| Crystal | Space group | Case | Method | Result |
|---|---|---|---|---|
| AuTaBr$_6$ | No. 148 | 8 GPa | PET-OMAD-S+D3(BJ) (machine-learned potential) | V/N 22.4 Å³ per atom |
| PbHgSTe | No. 160 | 0.5 GPa | PBEsol | D(E) averaged from about 0.2 eV below to about 0.2 eV above E$_F$ 0.235 states/eV per atom |